At the r2SCAN shifted to the HSE06 gap level, BaSrSn (Pnma, No. 62) shows a calculated onset above band gap of 0.24 eV, an onset of direct absorption at 10 per μm of 1.15 eV, a direct absorption at 589 nm of 62 per μm and an efficiency of an ideal solar cell 0.5 μm thick by direct absorption of 6.0 %.

At the r2SCAN level, ZrTi₂Sb₃ (Pmc2₁, No. 26) shows a states at Fermi level with spin-orbit coupling of 0.39 per eV per atom.

At the r2SCAN+rVV10 level, NiAuBi₃ (P2₁/m, No. 11) shows an elastic constant (C46) of 3.5 GPa.

At the r2SCAN level, La₂PdN₂ (I4/mmm, No. 139) shows an electron density of states mass of 0.79 m_e, an effective density of conduction states at 300 K of 1.8e+19 per cm³, a distance to the next conduction band of 0.65 eV, a hole mass of 0.43 m_e, a hole density of states mass of 1.3 m_e and an effective density of valence states at 300 K of 3.7e+19 per cm³.